DFT results

According to r²SCAN, Ti₄AuB₇ (P-3m1) (remark: with spin-orbit coupling) has a decomposition energy ΔE_d (compound minus competing phases) of 32 meV atom⁻¹.

At the r²SCAN level, LaTaNi2Si2 (P-6m2) shows a decomposition energy ΔE_d (compound minus competing phases) of 16 meV atom⁻¹ and a density of states at the Fermi level of 0.38 per eV per atom.

At the HSEsol level, CuMg₇Hg₂₃BS₃₂ (Cm) shows a decomposition energy ΔE_d (compound minus competing phases) of 37 meV atom⁻¹.

According to r2SCAN+rVV10, CuIn₂Al₂F₁₅ (P-1) has a decomposition energy ΔE_d (compound minus competing phases) of 13 meV atom⁻¹.

According to r²SCAN, Hf₂Zr₅InC₆Bi (P3m1) has a decomposition energy ΔE_d (compound minus competing phases) of 46 meV atom⁻¹ and a density of states at the Fermi level of 0.28 per eV per atom.

At the r²SCAN level, SrRu2As2 (I4/mmm) shows a decomposition energy ΔE_d (compound minus competing phases) of -117 meV atom⁻¹ and a density of states at the Fermi level of 0.33 per eV per atom.

According to r2SCAN+rVV10, KBiWMoO₈ (I-4) has a decomposition energy ΔE_d (compound minus competing phases) of 32 meV atom⁻¹.

At the r2SCAN+rVV10 level, LiAgSiS₃ (P2₁/c) shows a decomposition energy ΔE_d (compound minus competing phases) of 46 meV atom⁻¹ and a cohesive energy of 3.93 eV per atom.

According to r2SCAN+rVV10, HgZn₄BeTe₆ (C222) has a decomposition energy ΔE_d (compound minus competing phases) of 11 meV atom⁻¹.

At the r2SCAN+rVV10 level, Hf₁₅Ti₄C₁₆As₄ (R-3m) shows a decomposition energy ΔE_d (compound minus competing phases) of 34 meV atom⁻¹ and a density of states at the Fermi level of 0.26 per eV per atom.

According to r²SCAN, Na2Mg2Zr8Cd3N4 (P3m1) has a decomposition energy ΔE_d (compound minus competing phases) of 38 meV atom⁻¹ and a density of states at the Fermi level of 0.35 per eV per atom.

At the r²SCAN level, ZnBe₄O₅ (P2₁) shows a decomposition energy ΔE_d (compound minus competing phases) of 36 meV atom⁻¹.

At the r²SCAN level, Sn₂GeO₆ (Pbcn) shows a decomposition energy ΔE_d (compound minus competing phases) of 49 meV atom⁻¹ and a cohesive energy of 4.85 eV per atom.

At the r²SCAN level, ordered PtGe₀.₅Si₀.₅ (Pmc2₁) (remark: with spin-orbit coupling) shows a decomposition energy ΔE_d (compound minus competing phases) of 31 meV atom⁻¹.

According to r²SCAN, double perovskite Sr₂AlSbO₆ has a decomposition energy ΔE_d (compound minus competing phases) of -28 meV atom⁻¹.

According to r²SCAN, NaSc3Ga4Hf2N10 (R3m) has a decomposition energy ΔE_d (compound minus competing phases) of 30 meV atom⁻¹.

At the r2SCAN+rVV10 level, MnIn18Ga17As35Se (Pm) shows a decomposition energy ΔE_d (compound minus competing phases) of 30 meV atom⁻¹ and a cohesive energy of 3.34 eV per atom.

At the r²SCAN level, GdTiTaO₆ (P2₁/c) shows a decomposition energy ΔE_d (compound minus competing phases) of 9 meV atom⁻¹.

According to r²SCAN, HfAl₄C₄ (R-3m) has a decomposition energy ΔE_d (compound minus competing phases) of 28 meV atom⁻¹.

According to r²SCAN, Ba₄Al₆O₁₂(O₂) (Cmc2₁) has a decomposition energy ΔE_d (compound minus competing phases) of 83 meV atom⁻¹ and a cohesive energy of 5.98 eV per atom.

At the r²SCAN level, ZnSnF₄ (C2/c) shows a decomposition energy ΔE_d (compound minus competing phases) of 23 meV atom⁻¹.

According to r²SCAN, TlNbO3 (P4mm) has a decomposition energy ΔE_d (compound minus competing phases) of 38 meV atom⁻¹.

At the r2SCAN+rVV10 level, Li₆Mg₅Ni₁₄Cu₄Bi₁₆ (R-3m) shows a decomposition energy ΔE_d (compound minus competing phases) of 88 meV atom⁻¹ and a density of states at the Fermi level of 0.37 per eV per atom.

At the r²SCAN level, Ta₅NbIr₄Pt₂Al₄Sb₂ (C222) shows a decomposition energy ΔE_d (compound minus competing phases) of 28 meV atom⁻¹.

According to HSEsol, Ba₂₄In₁₅BiP₃₂ (P1) (remark: with spin-orbit coupling) has a decomposition energy ΔE_d (compound minus competing phases) of 23 meV atom⁻¹.

According to r²SCAN, Cs2Zr9Ru12Al5Sb2 (P-4m2) has a decomposition energy ΔE_d (compound minus competing phases) of 52 meV atom⁻¹, a cohesive energy of 5.73 eV per atom and a density of states at the Fermi level of 0.32 per eV per atom.

At the r²SCAN level, Ag₂Hg₂SiSe₃S₂ (C2) shows a decomposition energy ΔE_d (compound minus competing phases) of 40 meV atom⁻¹.

At the r2SCAN+rVV10 level, Hg₂GeTe₂Se₂ (C2) (remark: with spin-orbit coupling) shows a decomposition energy ΔE_d (compound minus competing phases) of 31 meV atom⁻¹.

At the r²SCAN level, Bi3AsO6 (P-1) shows a decomposition energy ΔE_d (compound minus competing phases) of 28 meV atom⁻¹.

According to HSE, PbMn13SeS13 (P1) has a decomposition energy ΔE_d (compound minus competing phases) of 80 meV atom⁻¹.

At the r²SCAN level, KLiBa2B12Se2 (C2221) shows a decomposition energy ΔE_d (compound minus competing phases) of 34 meV atom⁻¹.

According to r²SCAN, MnRuGa₂ (I4/mmm) has a decomposition energy ΔE_d (compound minus competing phases) of 41 meV atom⁻¹ and a density of states at the Fermi level of 0.28 per eV per atom.